Simulation summary

an excess Ga atom in a SiC:H dielectric with 42% H (charge state 0, ground-state site in each structural model, averaged over models) was studied in r2SCAN meta-GGA (remark: this method missed its lab check; the glass is a bond-switching model), where its nearest-neighbor distance of Ga equals 1.83 Å. Within r2SCAN + SOC + Boltzmann transport with a constant mean free path, half-Heusler PbAuY (crystal structure from r2SCAN) (remark: the same calculation in r2SCAN missed its lab check; its Fermi surface is small, so slight doping could change this greatly; it has a gap, or nearly one, in some functional, so may be no metal; the mean Hall coefficient's sign depends on the scattering that is assumed) is found to have a low-field Hall coefficient R0 at T = 295 K of -36.2 ×10⁻¹⁰ m³/C. P63mc 4H-SiC with 0.781% substitution of C by N (3.8×10²⁰ cm⁻³) (neutral dopant in a periodic supercell, hexagonal site with 4 Si neighbors, undoped r2SCAN lattice parameters, 3m site symmetry, without SOC) was studied in LAK on r2SCAN geometries (remark: not checked against measurements; another form is close in energy, and other methods may prefer it), where its dopant-induced shift of the lowest CBM sublevel equals -0.069 eV, its spectral weight carried by the lowest level arising from the conduction-band-edge splitting equals 24 %, its change in energy on doping of the second-lowest level arising from the conduction band edge splitting equals -0.013 eV and its spectral weight of the second-lowest level formed by splitting of the conduction band edge Ec equals 74 %. Within harmonic transition-state theory on RPBE//rev-vdW-DF2, loss of one H from BHOC(CF3)(CHC(CF3)(O))* to form BOC(CF3)(CHC(CF3)(O))* and H* on rhodium (111) is found to have a log10 kb (s⁻¹ per site, unit coverages) at 300 °C of 12.2. Within transition-state theory on HSE06-D3(BJ)//r2SCAN+rVV10, the reaction O-H* + Ru(EtCp)(dmpd) → O-Ru(dmpd)* + EtCpH (Ru(EtCp)(dmpd) = (2,4-dimethylpentadienyl)(ethylcyclopentadienyl)ruthenium) on OH-terminated amorphous TiO2 (4.1 OH nm⁻²) (A = 1.46 nm², P = 10 Pa) (remark: r2SCAN+rVV10 missed its lab check on sticking probabilities; one patch of a glass that a learned potential made; the product can fall back, so it assumes a further step that takes 1 s; with estimated vibrations) is found to have a log10(r_net / s⁻¹) per site at 150 °C, competing reactions neglected of -14.5, a log10(r_net / s⁻¹) per site at 250 °C, competing reactions neglected of -11.2, a log10(r_net / s⁻¹) per site at 350 °C, competing reactions neglected of -8.3 and a log10(r_net / s⁻¹) per site at 450 °C, competing reactions neglected of -7.1. an O vacancy with added F near the interface of amorphous SiO2 on amorphous InGaZnO4 (model 2) (6.4 Å into the amorphous InGaZnO4 from interface 2) was studied in r2SCAN meta-GGA (remark: one site in one model; includes a wider rearrangement of the stack; a lower structure may be missing; not checked against measurements), where its passivation reaction energy at the midgap Fermi level of amorphous InGaZnO4, chemical potential set by F2 molecules (negative if exothermic) equals -3.01 eV and its passivation reaction energy with HF as source and 1/2 H2 as by-product, EF at mid-gap of amorphous InGaZnO4 (negative if exothermic) equals -0.19 eV. The (V_O + V_O) complex in orthorhombic HfO2 (space group Pca2_1) (energetically preferred configuration in each charge state) was studied in r2SCAN meta-GGA (remark: its two charges lie on unlike sites or axes; not checked against measurements), where its transition level (0/2-) above Ev equals 4.36 eV, its dε(0/-2)/dP, referenced to the VBM equals 13 meV/GPa and its pressure dependence of the (0/-2) level depth below EC, d(EC − ET)/dP equals -2 meV/GPa. Within r2SCAN+rVV10, the band of the Ru-C stretch of CH2 bonded to C and three Ru (mixed with the skeletal bend at Ru bonded to C and 9 Ru; one mode per cell) at the reacting site before the step Et* + H* → C2H6 (earlier: C2H6 dissociates at a bond to H) on bare Ru(0001) (1.0 nm² cell) is found to have an average bond length for the stretching mode of 2.189 Å, a k∥ (Cartesian, interatomic, along the bond) of 3.6 eV/Å² and a contrib. of named motion to band of 57 %. AlMe3 adsorbed on α-cristobalite SiO2(101) with 4.9 Si-CH3 per nm² (coverage 0.61 per nm², intact) was studied in RPA+rSE@PBEsol//r2SCAN+rVV10 (remark: not checked against measurements; counts from the monomer, though the vapour can be largely dimers), where its adsorption energy, defined as E(adsorbate/surface) − E(surface) − E(free adsorbate) equals -0.38 eV. Within optB88-vdW//rev-vdW-DF2, the reaction CH3CH2CH* → CH3CH2C* + H* on Ni(111) (remark: not checked against measurements) is found to have a ΔE_rxn (species adsorbed separately) of -0.61 eV. Within r2SCAN+rVV10, In-doped wurtzite GaN with In on 41.7% of cation sites (0 GPa, Ga28In20N48 quasirandom supercell, single configuration, one polar domain) (remark: not checked against measurements) is found to have a stiffness matrix element C11 of 290 GPa, a stiffness matrix element C12 of 125 GPa, a stiffness matrix element C13 of 100 GPa, a stiffness matrix element C33 of 314 GPa and a stiffness matrix element C44 of 72 GPa. The point defect Pb_Ge in diamond-cubic Ge (space group Fd-3m) (charge-neutral) was studied in HSE06 (partly with r2SCAN force constants) + T-matrix (remark: not checked against measurements), where its phonon frequency at the scattering resonance equals 1.6 THz. Within RPBE//rev-vdW-DF2, the reaction Ir(EtCp)(CO)2* + H* → Ir(CO)2* + EtCpH* on Ir(111) (EtCpH: 1-ethylcyclopentadiene) (remark: the saddle is only one stage's, and another may be higher; DFT didn't follow the whole path) is found to have an Ea relative to separately adsorbed reactants of 1.59 eV. Within rev-vdW-DF2//r2SCAN+rVV10, the reaction Al* + 3 F* + PMe3(g) → Al vacancy + AlF3(PMe3)(g) at a top Al atom (originally bonded to 5 F) on amorphous AlF3 (1.39 nm² cell) (remark: not checked against measurements; one site of one small amorphous model) is found to have an overall reaction energy per removed atom of 2.18 eV. One He atom in amorphous Al2O3 (at one cell's lowest site, centred 2.5 Å from the nearest atom of the undisturbed glass, closest contact He to O 2.53 Å, at rest) was studied in r2SCAN+rVV10 (remark: a learned potential made the glass), where its Bader charge on He equals -0.03 e, its maximum displacement d_max of any glass atom equals 0.04 Å and its ΔE_strain of the amorphous host equals 0.01 eV. cubic AlPt3 (crystal structure from r2SCAN) was studied in DFT (PBEsol) (remark: the lattice has imaginary phonons at 295 K in one or more functionals), where its ballistic-limit conductance per cross-sectional area, current crossing the (001) plane equals 0.763 ×10¹⁵ S/m², its ballistic-limit conductance per cross-sectional area, current crossing the (110) plane equals 0.735 ×10¹⁵ S/m² and its ballistic-limit conductance per cross-sectional area, current crossing the (111) plane equals 0.754 ×10¹⁵ S/m². Within ωB97X-D3(BJ), the bimolecular gas-phase exchange WF6 + AlI3 → WF5I + AlFI2 is found to have a r_W–I (new bond in product 1) of 2.60 Å, a Mayer bond order of the new W-I bond in the first product of 1.25, a first product's Hirshfeld charge on tungsten of 0.85 e, an Al-F bond length in the second product (bond formed by the reaction) of 1.64 Å, a BO_Mayer(Al–F) of the new bond in product 2 of 1.14 and a q_Hirshfeld(Al) in product 2 of 0.50 e. a substitutional nitrogen impurity (N_O) in amorphous In-Ga-Zn-O of composition In:Ga:Zn = 3:2:1 (on the oxygen site formerly bound to gallium at 1.87 Å, zinc at 2.04 and 2.09 Å and indium at 2.10 Å) was studied in DD-PBE0 (remark: a learned potential made the glass; not checked against measurements, and a related check on crystals missed; one site in one model), where its energy change on filling the oxygen vacancy from ½N2 (charge 0 before and -1 after, Fermi level at the conduction band edge, negative if favourable) equals -0.36 eV and its energy change on filling the oxygen vacancy from ½N2 (charge +2 before and -1 after, Fermi level at the conduction band edge, negative if favourable) equals -1.03 eV. Within PBE0-D3(BJ)//ωB97X-D3(BJ), the gas-phase dissociative electron attachment e⁻ + Si(SiMe3)Cl3 → Si(SiMe3)Cl2⁻ + Cl (remark: not checked against measurements) is found to have an Eth (thermochemical, 0 K) of 2.49 eV. Within r2SCAN meta-GGA, an O atom (bonded to 1 In, 1 Ga and 1 Zn at 1.80 to 2.13 Å) in a-InGaZnO4 at a low density of 4.75 g/cm³ (defect-free, melt-quenched sample 3) (remark: such values missed their lab check; a learned potential made the glass) is found to have a C_Q(¹⁷O) of 5.78 MHz and an asymmetry ηQ of the quadrupole coupling tensor of 0.23. the breaking of the Si-O bond in a cluster model of SiO2, Si(OH)3-OSiF3, on reaction with OH⁻ in the aqueous phase (associative pathway, 3 additional explicit waters, etchant concentration 1 mol/L) was studied in LC-ωPBE-D3(BJ)/SMD//B3LYP-D4 (remark: this method missed its lab check; the change with temperature is unreliable), where its decadic logarithm of the Eyring–Polanyi rate per bond in s⁻¹ at 80 °C with etchant at 1 mol dm⁻³ equals 4.6. An In atom (neighbours O at 2.06, 2.14, 2.15, 2.18, 2.27 and 2.43 Å; nearest metal Zn at 3.11 Å; 4.31 Å from the defect) at an O vacancy (charge +1; the missing O was bonded to 3 Ga; nearest metals Ga at 1.7 Å, Ga at 2.7 Å, Ga at 3.2 Å, Zn at 3.3 Å and Zn at 3.4 Å) in amorphous In-Ga-Zn oxide (In:Ga:Zn = 1:2:1) was studied in r2SCAN meta-GGA (remark: not checked against measurements; a learned potential made the glass; this method's Ga and In couplings were 30 to 70% too small in two measured radicals; the isotropic part lacks core polarization; this form is never the stable one in HSE06), where its isotropic hyperfine constant A_iso of ¹¹⁵In equals 78.4 MHz, its ¹¹⁵In HFCC (smallest-magnitude principal component) equals 77.6 MHz, its ¹¹⁵In hyperfine interaction along the principal axis of second-strongest coupling equals 78.3 MHz and its ¹¹⁵In hyperfine coupling tensor principal component (largest in magnitude) equals 79.3 MHz. Within DD-PBE0 on HSE06 geometries, the point defect V_O in sinoite (Si2N2O) (charge -1, spin 1/2, about C1 symmetry, nucleus: Si with 1 O at 1.64 Å and 3 N at 1.72 to 1.74 Å, 3.18 Å from the atom with the most spin) (remark: the isotropic part lacks core polarization) is found to have a ²⁹Si Fermi contact term of -57.9 MHz and a b(²⁹Si) (A∥ = a + 2b) of -2.16 MHz. A Si atom (in H7NSi3; bonded to 2 H and N, and to 2 W of the surface; Si-N 1.83 Å, Si-surface W 2.51 to 2.70 Å) of reacted trisilylamine (split into H8NSi3 (on W) and H (on W)) on W(110) (clean surface) (θ = 0.88 nm⁻²) was studied in RPBE ΔSCF on r2SCAN+rVV10 geometries (remark: not checked against measurements; other products may be lower), where its vacuum-referenced Si 2p3/2 BE shift (adsorbate-free substrate's work function added) from the gas-phase SiH3(NSi2H6) value for Si with bonds to 3 H and N equals -2.28 eV. the gas-phase dissociative electron attachment e⁻ + HiPr-fmd → (CH3)2CHNCHNH + iPr⁻ (parent molecule: N,N'-diisopropylformamidine) was studied in PBE0-D3(BJ)//ωB97X-D3(BJ) (remark: not checked against measurements), where its Eth (thermochemical, 0 K) equals 3.70 eV. HfO2, tetragonal, S.G. P42/nmc, 3.12% of cation sites occupied by Si (stress-free, Hf31SiO64 SQS supercell, one configuration) was studied in r2SCAN+rVV10 (remark: the cell is held, and may deform if free), where its average Born effective charge of Si equals 3.80 e, its average Born effective charge of Hf equals 5.26 e and its average Born effective charge of O equals -2.61 e. Within transition-state theory on HSE06-D3(BJ)//r2SCAN+rVV10, the reaction In(CH3)2* → InCH3* + CH3* (decomposition of an adsorbed fragment; the group's CH3 moves to a surface Si atom that is three or more bonds from its site, and its In atom bonds to a surface Si atom that is two bonds from its site) at the two atoms of one dimer (Si-In(CH3)2 and Si-CH3) on otherwise bare Si(001)-(2×1) (2.36 nm² surface cell) (remark: r2SCAN+rVV10 missed its lab check on barriers; the path was followed in a higher electronic state; the surface rearranged as it relaxed) is found to have a log10(k/s⁻¹) at 400 °C of 10.9, a log10(k/s⁻¹) at 600 °C of 11.3, a log10(k/s⁻¹) at 800 °C of 11.6 and a log10(k/s⁻¹) at 1000 °C of 11.8. Within HSE06 on r2SCAN geometries, a Zn atom (bonded to 5 O at 1.97 to 2.38 Å) in amorphous indium gallium zinc oxide with an atomic ratio of In:Ga:Zn = 1:1:2 (defect-free, melt-quenched sample 5) (remark: such values missed their lab check; a learned potential made the glass) is found to have a C_Q(⁶⁷Zn) of -12.2 MHz. Be on C's site in 4H-SiC (space group P63mc) (on the quasi-cubic site of C, net spin 0 μB at charge +2 and 1 μB at charge +1, in a metastable form at charge +1) was studied in HISS (remark: it has rearranged away from the named sites; one charge is never the lowest (negative U); from an extrapolated curve; such barriers missed their lab check, and real ones can be far lower), where its ΔEb for electron capture, q = +2 (classical, from potential energy curves along the configuration coordinate) equals 1.31 eV. one Sb atom on a free-standing InSe monolayer missing one Se atom from its upper face was studied in RPBE on r2SCAN+rVV10 geometries (remark: not checked against measurements; may not be converged), where its permeation barrier through the sheet from the upper side, relative to the adsorption site where the atom lands equals 2.34 eV and its energy barrier for penetration through the sheet from below, measured from the landing site equals 0.52 eV. The band of the P-H stretch of PH bonded to Ga, In and P (one mode per cell) at the reacting site before the step PH3(g) + H* → PH2* + H2(g) (at a surface P atom; with one H on each dimer) on H-covered In0.5Ga0.5P(001)-2×2 (cell area 1.3 nm²) was studied in DFT (PBEsol) (remark: not checked against measurements; rough, from few k-points), where its IR band intensity per simulation cell (sum over both field directions parallel to the surface) equals 3.5 km/mol. Within CCSD(T)//PBE0-D3(BJ), the gas-phase reaction GaMe2(OMe) → GaMe(OMe) + Me (remark: not checked against measurements) is found to have a bond dissociation enthalpy at 298 K of 317.2 kJ mol⁻¹.